First-principles data

Q: What does HSE06+D3(BJ) give for NbS3Te3Zr2 in P3m1, #156 (remark: doubtful: it includes the strain energy of another functional's geometry)?
A: The formation enthalpy is -1.2 eV/atom.

Q: What does r2SCAN+D3(BJ) give for C18H14N2O2Se2 in P21/c, #14?
A: The me* is 6.16 m₀.